Simulation summary

Q: What does MACE-MPA-0 (machine-learned potential) give for GeSi₃W₂ [Amm2] (-2.25% (001) biaxial strain)?
A: The volume is 13 Å³ per atom.

Task: estimate the DFT-LDA result for Ni₃PtSi₄ [P4/mmm] (at the lattice parameters of PtNi₃Ge₄).
Answer: density of states within about 0.2 eV of the Fermi level 0.476 states/eV per atom